[r2SCAN+rVV10] fluorinated rutile GeO2(110), with 5.6 terminal F and 5.6 bridging F per nm², etch step *GeF2 + HCl(g) → *GeF2-Cl + H (on 1 O) (HCl splitting its H-Cl bond), at a site with one Ge that starts bonded to O at 1.84, O at 1.84, O at 1.86, O at 1.86, F at 1.92 and F at 1.92 Å, 1.07 nm² cell (remark: sensitive to the slab's thickness; charges from the smooth valence density): Bader effective charge of the reacting Ge atom at the reaction's saddle point = 2.40 e, Bader effective charge of the reacting O atom at the reaction's saddle point = -1.28 e, Bader effective charge of the reacting Cl atom at the reaction's saddle point = -0.38 e, Bader effective charge of the reacting H atom at the reaction's saddle point = 0.64 e
[r2SCAN+rVV10] α-cristobalite SiO2(101) surface with 4.9 single silanols/nm², etch step (*O)3Ge(OH) + HF(g) → (*O)3GeF + H2O(g) (HF replacing OH; Ge in place of the reacting Si atom), 1.63 nm² cell (remark: charges from the smooth valence density): Bader effective charge of the reacting Ge atom at the reaction's saddle point = 2.58 e, Bader effective charge of the reacting O atom at the reaction's saddle point = -1.31 e, Bader effective charge of the reacting F atom at the reaction's saddle point = -0.74 e, Bader effective charge of the reacting H atom at the reaction's saddle point = 0.70 e